{"formula": "isolated neutral Zn–Tc atom pair", "case": "lowest-energy electronic solution found, vs. two non-interacting atoms", "xc": "scalar-relativistic ωB97M-V", "remark": "not checked against measurements", "E_int at R = 2.2 Å [eV]": 0.544, "E_int at R = 2.4 Å [eV]": 0.019}
{"formula": "an isolated pair of neutral K and Au atoms", "case": "lowest electronic state found, relative to the separate atoms", "xc": "scalar-relativistic PBE0", "remark": "not checked against measurements", "E_int at R = 0.7 Å [eV]": 677.3, "E_int at R = 0.8 Å [eV]": 402.3, "E_int at R = 0.9 Å [eV]": 245.7, "E_int at R = 1 Å [eV]": 154.8, "E_int at R = 1.1 Å [eV]": 99.73, "E_int at R = 1.2 Å [eV]": 65.01}
{"formula": "isolated neutral In–Te atom pair", "case": "lowest-energy electronic solution found, vs. two non-interacting atoms", "xc": "scalar-relativistic CCSD(T)", "remark": "not checked against measurements", "E_int at R = 1.5 Å [eV]": 33.09, "E_int at R = 1.6 Å [eV]": 21.33, "E_int at R = 1.8 Å [eV]": 7.906, "E_int at R = 2 Å [eV]": 1.625, "E_int at R = 2.2 Å [eV]": -1.172, "E_int at R = 2.4 Å [eV]": -2.235}
{"formula": "an isolated pair of neutral Ne and Fe atoms", "case": "lowest electronic state found, relative to the separate atoms", "xc": "scalar-relativistic Hartree-Fock", "remark": "not checked against measurements", "E_int at R = 1.6 Å [eV]": 3.690, "E_int at R = 1.8 Å [eV]": 1.957, "E_int at R = 2 Å [eV]": 1.188, "E_int at R = 2.2 Å [eV]": 0.761, "E_int at R = 2.4 Å [eV]": 0.499, "E_int at R = 2.6 Å [eV]": 0.329}
{"formula": "isolated neutral H–Sb atom pair", "case": "lowest-energy electronic solution found, vs. two non-interacting atoms", "xc": "scalar-relativistic CCSD(T)", "remark": "not checked against measurements", "E_int at R = 1.2 Å [eV]": 1.506, "E_int at R = 1.3 Å [eV]": -0.372, "E_int at R = 1.4 Å [eV]": -1.513}
{"formula": "isolated neutral Na–Ni atom pair", "case": "lowest-energy electronic solution found, vs. two non-interacting atoms", "xc": "scalar-relativistic MP2", "remark": "not checked against measurements", "E_int at R = 0.15 Å [eV]": 10420.8, "E_int at R = 0.2 Å [eV]": 5934.1, "E_int at R = 0.25 Å [eV]": 3756.7, "E_int at R = 0.3 Å [eV]": 2513.7, "E_int at R = 0.35 Å [eV]": 1686.1, "E_int at R = 0.4 Å [eV]": 1161.0}
{"formula": "an isolated pair of neutral Li and K atoms", "case": "lowest electronic state found, relative to the separate atoms", "xc": "scalar-relativistic ωB97M-V", "remark": "not checked against measurements", "E_int at R = 2 Å [eV]": 0.966, "E_int at R = 2.2 Å [eV]": 0.358, "E_int at R = 2.4 Å [eV]": -0.094, "E_int at R = 2.6 Å [eV]": -0.413, "E_int at R = 2.8 Å [eV]": -0.614}
{"formula": "isolated neutral Mg–S atom pair", "case": "lowest-energy electronic solution found, vs. two non-interacting atoms", "xc": "scalar-relativistic ωB97M-V", "remark": "not checked against measurements", "E_int at R = 0.4 Å [eV]": 935.7, "E_int at R = 0.45 Å [eV]": 719.9, "E_int at R = 0.5 Å [eV]": 539.5, "E_int at R = 0.6 Å [eV]": 302.6, "E_int at R = 0.7 Å [eV]": 178.8, "E_int at R = 0.8 Å [eV]": 111.6}